{"formula": "Pb2Hf7O16", "sg": "R-3", "case": "+3.6% shear strain between [1-100] and [0001]", "xc": "r2SCAN", "electron effective mass [m_e]": 0.76}
{"formula": "rhombohedral Mg2SSe4Zn3", "sg": "#160", "xc": "PBEsol", "electron effective mass [m_e]": 0.14}
{"formula": "tetragonal Al3CuP2Se2", "sg": "#115", "xc": "SCAN+rVV10", "electron effective mass [m_e]": 0.40}
{"formula": "monoclinic Mg2PbSeTe4Zn2", "sg": "#8", "xc": "optPBE-vdW", "electron effective mass [m_e]": 0.25}
{"formula": "orthorhombic Cd8SeTe7", "sg": "#25", "xc": "r2SCAN", "electron effective mass [m_e]": 0.09}
{"formula": "C4H8N2O2S", "sg": "P-1", "xc": "rVV10", "remark": "doubtful", "electron effective mass [m_e]": 3.49}
{"formula": "trigonal Li2SSe3V2", "sg": "#156", "xc": "LDA", "electron effective mass [m_e]": 0.98}
{"formula": "monoclinic C2H4N4", "sg": "#9", "xc": "HSE06+D3(BJ)", "electron effective mass [m_e]": 8.38}
{"formula": "triclinic C22H10Cl4N2", "sg": "#2", "case": "at 2 GPa", "xc": "HSE06+D3(BJ)", "electron effective mass [m_e]": 1.50}
{"formula": "tetragonal Li10P2Se12Si", "sg": "#105", "case": "+1% uniaxial strain along [100]", "xc": "PBEsol", "electron effective mass [m_e]": 0.43}
{"formula": "trigonal Cd2HgMgS4", "sg": "#156", "xc": "r2SCAN", "electron effective mass [m_e]": 0.15}
{"formula": "cubic Li2MoSe4", "sg": "#227", "xc": "PBEsol", "electron effective mass [m_e]": 0.33}